DFT results

| Formula | System | Functional | Remark | Transition level above valence band of monoclinic HfO2 (0/-1) [eV] |
|---|---|---|---|---|
| an O vacancy with 2 N in place of 2 O beside it near the interface of monoclinic HfO2(001) on amorphous SiO2 | 0.7 Å into the monoclinic HfO2 from interface 1 | HISS | one site in one model; the same calculation in HSE06 missed its lab check | 5.37 |